Simulation summary

formula  symmetry  case  functional  remark  result
LaMg2TaN4  Pmn21  -  r2SCAN meta-GGA  signs depend on the cell's orientation  electronic contribution to the electro-optic coefficient r33 1.10 pm/V; electronic contribution to the electro-optic coefficient r51 -0.94 pm/V; electronic contribution to the electro-optic coefficient r13 -0.89 pm/V; electronic contribution to the electro-optic coefficient r42 -0.51 pm/V; electronic contribution to the electro-optic coefficient r23 -0.54 pm/V
CoFeGe2O6  C2/c, No. 15  temperature: 300 K  r2SCAN+U  -  phonon frequency at which cumulative κ_lat reaches 50% of the total 66 1/cm; phonon frequency at which cumulative κ_lat reaches 90% of the total 188 1/cm